Calculated properties

At the r2SCAN meta-GGA level, cubic ZrNiPtIn (space group F-43m) (remark: metallic, and in good metals electrons carry most of the heat) shows a bulk-to-shear modulus ratio of 4.52, a compressional wave velocity of 4.33 km/s, a vt of 1.79 km/s, a mean sound speed of 2.02 km/s, a θD of 235 K and a κ_min of 0.67 W m-1 K-1.
At the r2SCAN meta-GGA level, hexagonal ScRhSn (space group P-62m) shows an avg. Bader charge (Sc) of 1.58 e, an avg. Bader charge (Rh) of -1.40 e and an avg. Bader charge (Sn) of -0.18 e.
At the r2SCAN meta-GGA level, Sc3RhGa5 (space group P-62m) shows an imaginary part of the interband dielectric function at 3 eV of 17 and an imaginary part of the interband dielectric function at 5 eV of 11.
According to r2SCAN meta-GGA, IrCu7 (space group Fm-3m) (remark: metallic, and in good metals electrons carry most of the heat) has a carrier thermal conductivity at room temperature according to the Wiedemann–Franz law of 98 W m-1 K-1, a bulk-to-shear modulus ratio of 3.03, a compressional wave velocity of 4.92 km/s, a vt of 2.35 km/s, a mean sound speed of 2.65 km/s, a θD of 345 K and a κ_min of 1.0 W m-1 K-1.
According to HSE06 hybrid DFT, Ca2Rh2GeSi (space group P4mm) has a theoretical band gap of 0.00 eV.
At the r2SCAN+rVV10 level, rhombohedral Na3USb3Se8 (space group R-3m) shows an occupation n_4p per Se atom of 4.6 and a barycentre of the filled part of the Se 4p band referenced to the valence band edge Ev of -2.64 eV.
At the r2SCAN+SOC level, rhombohedral Na4LaSc3Se8 (space group R-3m) shows a spin-orbit splitting energy Δ0 of the valence band of 0.39 eV, a valence-band spin-splitting energy of 0.00 meV, a valence-band spin-splitting constant of 0.00 eV Å, a spin splitting of the conduction band of 0.00 meV and a k-linear conduction-band spin-splitting coefficient of 0.00 eV Å.
At the r2SCAN meta-GGA level, cubic Pd4AuSe8 (space group F-43m) shows an ε1 at 633 nm of 3.8 and an imaginary dielectric function ε2(633 nm) of 21.
At the r2SCAN meta-GGA level, monoclinic Na5B2P3O13 (space group P21) shows an energy offset between the first and second valence bands of 0.00 eV.
At the r2SCAN shifted to the HSE06 gap level, tetragonal Ba3GaO4F (space group I4/mcm) shows a static index of refraction (electronic only) of 1.86, an optical dielectric constant of 3.46, a refractive index at 589 nm of 1.89, a long-wavelength refractive-index anisotropy of 0.002, a Δn at 589 nm of 0.001 and a reciprocal dispersive power of 42.
According to r2SCAN+rVV10, triclinic C17H14FeO3 (space group P-1) has an avg. Bader charge (Fe) of 0.84 e, an avg. Bader charge (H) of 0.04 e, an avg. Bader charge (C) of 0.13 e and an avg. Bader charge (O) of -1.22 e.
According to r2SCAN meta-GGA, tetragonal Ni6SnSe2 (space group I4mm) has a net spin moment of 0.02 μB/atom.
At the r2SCAN meta-GGA level, Sc9In3O2 (space group P-3m1) shows an elastic modulus c11 of 170 GPa, an elastic modulus c12 of 51.4 GPa, an elastic modulus c13 of 42.5 GPa, an elastic modulus c33 of 183 GPa, an elastic modulus c44 of 49.8 GPa and an elastic modulus c14 of -13.4 GPa.
According to r2SCAN meta-GGA, NaPuO(AsO4) (space group C2/c) has an electron m* (∥ c) of 1.8 m₀.
According to r2SCAN meta-GGA, monoclinic Tl2Ag3(PO4)3 (space group C2/c) has a G of 26.0 GPa, an E-modulus of 70.6 GPa, a ν of 0.36, a density ρ of 6.57 g/cc, a K of 80.3 GPa and a universal anisotropy index A^U of 0.38.
At the r2SCAN meta-GGA level, KLi6ZrO6 (space group R-3m) shows an electronic density of states at the Fermi level N(EF) of 0.43 per eV per atom.
At the r2SCAN+rVV10 level, BiSn3S6 (space group P21/m) shows a bulk modulus of 34 GPa.
According to r2SCAN meta-GGA, SnNb5Se8 (space group C2/m) has a spectral position of the reflectivity minimum of 450 nm and a reflectivity at the dip of 35 %.
At the r2SCAN meta-GGA level, hexagonal Mn4NiAuN2 (space group P-6m2) shows a max. atomic-sphere spin moment ms of 3.28 μB and a stabilization energy of the best altermagnetic state over the best competing magnetic state of -247 meV per magnetic atom.
According to r2SCAN meta-GGA, monoclinic Hf3Zr2Ge4 (space group P21/c) has a ΔHf of -0.85 eV atom⁻¹.
At the r2SCAN+rVV10 level, monoclinic TlBr3 (space group C2/m) shows a bulk modulus of 14 GPa.
According to r2SCAN meta-GGA, trigonal EuAlTeO6 (space group P312) has an energy above the hull (EAH) of 0.0 meV/atom, an E_coh per atom of 5.18 eV atom⁻¹, a density ρ of 6.06 g/cc and a DFT+SOC formation energy of -2.388 eV atom⁻¹.
According to r2SCAN meta-GGA, tetragonal Sc2Al (space group I4/mmm) has a L* of 76, an a* value of 7, a b* of 7 and a chroma C* of 10.
According to r2SCAN meta-GGA, monoclinic Ni2GaSe2S (space group Cc) has a net spin moment of 0.00 μB/atom.